crystal	case	method	Si–N(leaving group) distance [Å]	d(Si–F) of the new bond [Å]	angle subtended at the central atom by the added group and the leaving group [°]
second intermediate in the aqueous cleavage of the Si-N bond of Si(NHSiH3)2(NH2)-NHSiH3 (a cluster model of silicon nitride) by HF with H3O⁺	3 further explicit waters, etchant at 1 mol/L, its parts already together, associative path; at this point: adduct	B3LYP-D4/C-PCM	1.865	1.729	88
the intermediate in the aqueous cleavage of the Si-N bond of Si(OH)3-N(CH3)2 (a cluster model of SiCN) by HF	3 further explicit waters, etchant at 1 mol/L, associative path; at this point: adduct	B3LYP-D4/C-PCM	1.973	1.717	180